First-principles data

HISS predicts that an O vacancy with added NH near the HfO2/Si(001) interface (0.3 Å into amorphous HfO2 from interface 1, the upper Si(001) face against HfO2) (remark: one site in one model; a lower structure may be missing; the passivant doesn't stay bonded at the defect; includes a wider rearrangement of the stack; its depth differs with its charge; not checked against measurements) has a BE relative to a free NH radical (positive = bound), charge state +2 initial and final of 8.42 eV.